Computed values

At the HSE06 on r2SCAN+rVV10 geometries level, a freestanding (010)-oriented monoclinic ZrO2 (P21/c) thin film with a thickness of 3 cation layers (before adsorption) (remark: this method missed its lab check; it may have no barrier to the lower form; only metastable; the k-mesh can miss a band edge) shows an ionisation energy (from the bulk band edge, mean of both faces) of 8.92 eV.